Computed values

crystal	space group	case	method	remark	result
bare monoclinic HfO2(001)	-	surface Hf atom (bonded to 6 O, and to O of the adsorbate; 1.1 Å below the adsorbate-free surface's top heavy atom) beside intact adsorbed hexafluoroacetylacetone (enol), coverage 0.95 per nm²	PBEsol ΔSCF on r2SCAN+rVV10 geometries	its lab check passed, but had no case like this; the surface is metastable, as it has a lower form; its calibration, in a metal, may not carry over; at best metastable, as a reacted form is lower; a bond of the surface opens; less sure for a transition metal in a compound	Hf 4f7/2 core ionization energy (relative to the vacuum level of the surface with no adsorbate, calibrated using one experimental peak) 21.89 eV
Ni at the Cu(001)/TiN(001) coincidence interface	-	1 solute per 0.83 nm², 13:9 surface unit cell match, twist angle 33.7°, TiN strain 1.5% and 1.5%	r2SCAN	not checked against measurements; an idealized interface, with no sites tried inside the TiN	impurity segregation energy from substitutional solution in bulk copper, energetically most favourable site (negative if bound) -0.37 eV
free-standing (001) slab of polar orthorhombic (Pca21) ZrO2 with 6 cation layers	-	polar c axis, 1×2 cell, 2 OH⁻ on the P+ face and 2 H⁺ on the P− face, 2 In_Zr + 1 V_O per 53 Å² cell, In in the outermost cation layer of the P+ face	LDA on r2SCAN+rVV10 geometries	not checked against measurements; includes a lasting rearrangement of the host; sensitive to the arrangement of H	change in vacuum-level offset upon doping (positive-polarization face minus negative-polarization face) 0.70 eV
α-cristobalite SiO2(101) with 4.9 single silanols per nm²	-	band of the O-H stretch of weakly hydrogen-bonded OH bonded to Si (mixed with the O-H stretch of OH bonded to Si; the higher in wavenumber of 2 such; one mode per cell) at the reacting site after the step O-SiMe3* + AlMe3 → O-AlMe2* + SiMe4 (earlier: SiMe3(NMe2) binds at O-H and loses NMe2 as HNMe2), 1.6 nm² cell	rev-vdW-DF2	such values missed their lab check in r2SCAN+rVV10; the product may have lower forms	ω_harm 3644 cm-1
reaction Co(cyclo[C(CHCH3)CHCHCHCH])(EtCp)* → Co(EtCp)* + cyclo[C(CHCH3)CHCHCHCH]* on Co(0001)	-	-	harmonic transition-state theory on optB88-vdW//rev-vdW-DF2	the same calculation in rev-vdW-DF2 missed its lab check on barriers; an adsorbate's ring lies on the surface, and has nearly left its metal	decadic logarithm of the forward rate coefficient in s⁻¹ at 200 °C 2.6; decadic logarithm of the forward rate coefficient in s⁻¹ at 300 °C 4.4; decadic logarithm of the forward rate coefficient in s⁻¹ at 400 °C 5.7
heavily doped AlAs (F-43m) with 3.12% substitution of Al by Be ([Be] = 6.8×10²⁰ cm⁻³)	-	regularly spaced neutral dopants, constrained to the pristine r2SCAN cell, no SO coupling	r2SCAN	not checked against measurements	impurity scattering potential for holes (rms matrix element times cell volume) at q = 0.55 Å⁻¹ and 0.17 eV from the valence band edge 28 eV Å³
amorphous oxide of In and Ga in the atomic ratio 2:1	-	O atom (neighbours Ga at 1.80 Å (which has 4 O), In at 2.07 Å (5 O), In at 2.32 Å (5 O)), non-defective cell, melt-quench realization 3, spectrum broadened by 1 eV, photon energies calibrated using the experimental ZnO peak	LAK with a full core hole on r2SCAN geometries	such values missed their lab check; a learned potential made the glass	oxygen K-edge XAS onset (0.25 Mb cross-section threshold) 531.49 eV; centre of gravity of the oxygen K-edge X-ray absorption spectrum over 528–548 eV 538.66 eV; energy position of peak 1 of 4 in the O K-edge X-ray absorption near-edge structure 533.3 eV; energy position of oxygen K-edge XANES peak 2 of 4 537.4 eV; O K-edge absorption peak energy (3rd of 4 peaks) 539.6 eV; energy of the 4th of 4 peaks in the oxygen K-edge X-ray absorption spectrum 545.8 eV
reaction SiCl3N(C(CH3)(NCH3))(CH3)* → SiCl2N(C(CH3)(NCH3))(CH3)* + Cl* on Ni/Si-terminated NiSi(010) (axes b < a < c)	-	-	harmonic transition-state theory on optB88-vdW//rev-vdW-DF2	the same calculation in rev-vdW-DF2 missed its lab check on barriers; a lower, chelated state may have been missed; the saddle is mainly another motion than the bond's breaking	decadic logarithm of the forward rate coefficient in s⁻¹ at 200 °C 6.4; decadic logarithm of the forward rate coefficient in s⁻¹ at 300 °C 7.5; decadic logarithm of the forward rate coefficient in s⁻¹ at 400 °C 8.3
HF/anatase-TiO2(001) (coverage 7.0 nm⁻², clean starting surface)	-	1.28 nm² slab cell	r2SCAN+rVV10	a rebuilt layer, which a real surface needn't reach; from a provisional projection; the starting surface has a lower form	average H–O ICOHP of added H bonded to 1 O -9.22 eV; mean H-O bond order (ICOBI) for added H bonded to 1 O 0.76
α-AlF3	R-3c	interstitial Au	r2SCAN	-	d_min(Au–F), q = +2 2.09 Å; d_min(Au–F), q = 0 2.39 Å
wet-etch step in which aqueous OH⁻ breaks the Ta-O bond of the Ta2O5 cluster model TaO(OH)2-OTaO(OH)2	-	hydrolysis reaction, 3 additional explicit waters, etchant concentration 1 mol/L	ωB97M-V/C-PCM//B3LYP-D4	this method missed its lab check; the change with temperature is unreliable; the metal has fewer neighbors than in many solids, so may react far more easily than its film; the metal may hold too few waters; ωB97M-V's barriers on metals are below measured ones; forms with a further bridge, which can be much lower, were left out	log10 of the Eyring rate constant per bond (s⁻¹) at 80 °C and 1 M etchant 4.4
amorphous oxide with a metal composition of In:Ga:Zn = 2:3:1	-	Ga atom (bonded to 4 O at 1.84 to 1.88 Å) (the higher in coupling of 2 such), defect-free, melt-quenched sample 7	r2SCAN	such values missed their lab check; a learned potential made the glass	⁷¹Ga C_Q -13.4 MHz; η_Q 0.67